First-principles data

Calculations on the Cd_{Sn} defect in rutile stannic oxide in P42/mnm (charge 0, spin 1, about D2h symmetry, nucleus: Sn with 6 O at 2.05 to 2.07 Å, 2.05 Å from the atom with the most spin, mean of 8 alike) with DD-PBE0 on HSE06 geometries (remark: the isotropic part lacks core polarization) yield a Fermi contact term of the ¹¹⁹Sn hyperfine interaction of 83.3 MHz and an anisotropic ¹¹⁹Sn hyperfine coupling constant b (A∥ = a + 2b) of -1.39 MHz.